DFT results

transition-state theory on r2SCAN+rVV10 run on H-terminated Si(001)-(2×1) under −1.5% in-plane strain, reaction Si3H8(g) + H* → SiH3* + Si2H6(g) (exchange with a surface group; the molecule's Si atom gives one of its own H atoms to the leaving group, and takes the surface's) at a surface Si atom, A = 2.29 nm² per surface cell (remark: not checked against measurements; a higher saddle may lie on the way) finished: log10(rate/s⁻¹) per free site from the gas at 1 Torr, 400 °C = -10.5, log10(rate/s⁻¹) per free site from the gas at 1 Torr, 600 °C = -7.7, log10(rate/s⁻¹) per free site from the gas at 1 Torr, 800 °C = -5.9, log10(rate/s⁻¹) per free site from the gas at 1 Torr, 1000 °C = -4.7, log10(k/s⁻¹) from the adsorbed state at 400 °C = -1.3, log10(k/s⁻¹) from the adsorbed state at 600 °C = 2.0
r2SCAN+rVV10 run on Si2H6 on am-HfO2 with a surface OH concentration of 6.7×10¹⁴ cm⁻², adsorbed as the whole molecule, 0.84 per square nanometre (remark: not checked against measurements; one small patch, and a learned potential made the glass) finished: adsorption energy E_ads (negative = exothermic) = -0.60 eV
DFT-PBEsol run on elemental ruthenium (Ru) [P6_3/mmc], atomic H adsorbate on the (0001)-oriented surface, close-packed type A step with a fourfold microfacet, unreconstructed (01-19) vicinal slab, step types alternating between A and B, terraces of mean width 10.5 Å, 8.1 Å of step length per H atom, step-bound H in the fcc position forming bonds to Ru atoms, 1 in the step edge and 2 in the terrace finished: height relative to the unrelaxed step edge = 1.04 Å, lateral offset from the unrelaxed step edge toward the lower terrace = -1.55 Å, nearest H–Ru separation = 1.89 Å
HSE06 ΔSCF on r2SCAN+rVV10 geometries run on InP(110) (clean surface), surface In atom (bonded to 3 P, and to O of the adsorbate; 0.5 Å below the adsorbate-free surface's top heavy atom) beside intact adsorbed acetic acid, surface coverage 0.68 nm⁻² (remark: its lab check passed, but had no case like this; its calibration, in a metal, may not carry over) finished: EB(In 3d5/2) (adsorbate-free surface E_vac = 0, calibrated to one experimental line) = 449.29 eV